crystal & symmetry & theory & DOS at EF with SOC [per eV per atom] & cohesive energy with SOC [eV/atom] \\
\hline
Pt1 Ru1 Sc1 Zn1 & No. 47 & r²SCAN & 0.41 & 4.87 \\